When monoclinic Rb2Se3Th (C2/m) is calculated with r2SCAN+rVV10, the shear modulus is 17 GPa and the Young's modulus is 44 GPa. When hexagonal C2NbW (P-6m2) is calculated with r2SCAN, the formation energy is -0.2 eV/atom. When CuHg (P213) is calculated with r2SCAN, the magnetic moment is 0.0 μB/atom. When orthorhombic F4O4Ti3 (C222) is calculated with r2SCAN+U, the formation energy is -3.3 eV/atom. We ran r2SCAN+rVV10 on orthorhombic Ga2Mg3Sb2Se2Te (Imm2) and found that its shear modulus is 21 GPa and its Young's modulus is 54 GPa. We ran r2SCAN+rVV10 on Y3S4 (I-43d) and found that its formation energy is -2.3 eV/atom. When orthorhombic BeS2Zn(010) surface (Pmn21) is calculated with r2SCAN, the surface energy is 0.6 J/m2. When tetragonal AgAs2CsHg2Se6 (I-42m) (temperature: 300) is calculated with Boltzmann equation in PET-MAD, on a structure that the potential relaxed and DFT didn't, the mean width of the phonons, as a share of their frequency, at 300 K by the Boltzmann equation in a learned potential is 10.50 %.